Calculated properties

- alpha-MoCl3: r2SCAN+rVV10 magnetic moment 0.00 μB per atom
- ZrNb2H4 (space group I41/a): r²SCAN magnetic moment 0.00 μB per atom